Calculated properties

When an O atom (neighbours Ga at 1.85 Å (which has 5 O), Zn at 2.02 Å (4 O), In at 2.09 Å (4 O); 3.32 Å from the defect) at an O vacancy holding two H (charge 0; as two H on metals; the missing O was bonded to 2 In and 1 Ga; nearest metals In at 2.0 Å, Ga at 2.0 Å, In at 2.9 Å, Ga at 3.6 Å and Ga at 3.9 Å) in amorphous InGaZnO4 is calculated with r2SCAN (remark: not checked against measurements; a learned potential made the glass; includes a lasting rearrangement of the glass; with the core hole its sign may differ), the O 1s XPS binding energy shift (initial-state approximation) referenced to the mean of all O sites in the defect-free film is -0.33 eV and the O 1s BE shift (initial state only, same atom, defective minus pristine) is 0.55 eV.